Calculated properties

C6H6In2F2S4 (P-1), external pressure of 1 GPa
functional: r2SCAN+D3(BJ)
atomic volume: 13.9 Å3/atom

TiNb3S8 (P-3m1)
functional: HSE06+D3(BJ)
calculated band gap: 0.00 eV

Nb3MoCu2Al6 (P3m1)
functional: r2SCAN
cell length a: 5.100 angstrom
c-axis length: 7.868 angstrom
density ρ: 6.218 g/cm³
average nearest-neighbour interatomic distance: 2.591 angstrom
shortest Mo–neighbor distance in the first coordination shell: 2.818 angstrom
d_max from Mo to its first coordination shell: 3.131 angstrom

Pt6CuSb (P4/mmm), ordered P4/mmm structure with 67% unlike-atom pairs
functional: HSE06
remark: doubtful
D(E) averaged from about 0.4 eV below to about 0.4 eV above EF: 0.552 states/eV per atom

MnNiGa2 (P4/mmm), same cell size and shape as MnPdGa2
functional: PBEsol+DMFT
largest long-lived d-shell local moment in the paramagnetic state: 2.858 Bohr magnetons
largest equal-time local magnetic moment of any d shell: 3.189 Bohr magnetons

full-Heusler MnCo2Si, (111)-plane biaxial strain: -2%
functional: HSE06
D(E) averaged from about 0.2 eV below to about 0.2 eV above EF: 0.188 states/eV per atom
spin polarisation of the electronic states near the Fermi level: 77.45 %
largest local magnetic moment (spin contribution): 3.388 Bohr magnetons
experiment: unstrained MnCo2Si (Heusler, Fm-3m): ordered moment = 3.57 μB (for Mn)

Rb2MoBr5I (I4mm)
functional: SevenNet-l3i5 (machine-learned potential)
formation enthalpy: -1.18 eV atom⁻¹

Pd3SeS5 (R3)
functional: r2SCAN+D3(BJ)
atomic volume: 17.8 Å3/atom

Pd5Ni4 (Immm)
functional: PBEsol
atomic volume: 12.8 Å3/atom

PtNi4Al5 (P4/m), (001)-plane biaxial strain: -3%
functional: r2SCAN
cell length a: 6.307 angstrom
c-axis length: 3.062 angstrom
density ρ: 7.699 g/cm³
average nearest-neighbour interatomic distance: 2.488 angstrom
shortest Al–neighbor distance in the first coordination shell: 2.473 angstrom
d_max from Al to its first coordination shell: 3.062 angstrom

ZrNiSn (Cmcm)
functional: rev-vdW-DF2
formation enthalpy: -0.44 eV atom⁻¹

Fe14AlPb (Cmmm)
functional: r2SCAN
net spin moment: 2.32 μB per atom

Sn3Bi2Se3Te3 (C2/m), (010)-plane biaxial strain: +1%
functional: r2SCAN
d_max from Sn to its first coordination shell: 3.205 angstrom
out-of-plane strain normal to (010): -0.258 %

Rb2Al2PbSn (P4mm)
functional: r2SCAN
density ρ: 4.624 g/cm³
average nearest-neighbour interatomic distance: 3.114 angstrom
cell length a: 4.678 angstrom
c-axis length: 9.039 angstrom
mean Al-site bond distance (CN = 12): 3.361 angstrom

CoMn3 (P4/nmm)
functional: PET-OMat-S (machine-learned potential)
remark: without LO-TO splitting
highest phonon wavenumber at q = 0 (without LO–TO splitting): 278 1/cm

Mg2Pt9Ru (P4/mmm)
functional: rev-vdW-DF2
atomic volume: 15.2 Å3/atom

Co2Ag3Al3 (P4/mmm), external pressure of 5 GPa
functional: vdW-DF-cx
net spin moment: 0.07 μB per atom

SrHOCl (P63mc), (11-20)-plane biaxial strain: +1.5%
functional: sX-LDA
calculated minimum vertical band gap: 5.899 eV

ordered Hf0.2Zr0.8SeTe (P3m1), +3% [1-100] uniaxial strain, lateral dimensions fixed
functional: HSE06
calculated band gap: 0.00 eV

CrTi2NbN4 (R3m)
functional: TASK
D(E) averaged from about 0.2 eV below to about 0.2 eV above EF: 0.389 states/eV per atom
spin polarisation of the electronic states near the Fermi level: 16.56 %
largest local magnetic moment (spin contribution): 2.997 Bohr magnetons

Hf2NiSi2 (C2/m), (001)-plane biaxial strain: +1.2%
functional: HSE06
D(E) averaged from about 0.2 eV below to about 0.2 eV above EF: 0.361 states/eV per atom
energy difference ΔE with respect to the unstrained lattice: 3.481 meV atom⁻¹
mean in-plane normal stress in the tension-positive convention: 3.174 GPa

Sn5S2Se3 (I4/mmm), on the lattice of Ge5S2Se3
functional: r2SCAN
average nearest-neighbour interatomic distance: 2.725 angstrom
mean Sn-site bond distance (CN = 6): 2.768 angstrom

FePt4Zn (P4/mmm)
functional: SCAN+rVV10
formation enthalpy: -0.41 eV atom⁻¹

SrFeN2 (Cmce), (100)-plane biaxial strain: +1.5%
functional: PBEsol
calculated band gap: 0.00 eV

Ir2RhCo4Ni (P4/mmm)
functional: PBEsol
formation enthalpy: 0.06 eV atom⁻¹

InOBr (Pmmn)
functional: DSH
calculated minimum vertical band gap: 4.509 eV

Mo2Ir3Au3 (Pmmn)
functional: MACE-MPA-0 (machine-learned potential)
atomic volume: 15.9 Å3/atom

Tl2GeClBr3 (Immm)
functional: PBEsol
remark: doubtful
average high-frequency dielectric constant: 9.240
Im(ñ) at 589 nm: 0.388
RI at 193 nm: 1.101
n_avg (long-wavelength limit, mean over directions): 3.040

MgCd2HgS4 (I-42m), +0.8% uniaxial strain along [100]
functional: LDA
orientationally averaged effective hole mass (harmonic average): 0.350 mₑ
energy difference ΔE with respect to the unstrained lattice: 0.137 meV atom⁻¹
longitudinal stress in uniaxial tension (+) or compression (−): 0.236 GPa

Ag4Sn (R-3m)
functional: r2SCAN
atomic volume: 19.1 Å3/atom

VPt5Ag2 (I4/mmm)
functional: r2SCAN
density ρ: 16.72 g/cm³
average nearest-neighbour interatomic distance: 2.718 angstrom
cell length a: 3.939 angstrom
c-axis length: 15.90 angstrom
mean Pt-site bond distance (CN = 12): 2.781 angstrom

Ag5CuO2Te (P4/mmm), on the lattice of Na5CuO2Te
functional: PBEsol
average nearest-neighbour interatomic distance: 2.263 angstrom
mean Ag-site bond distance (CN = 2): 2.401 angstrom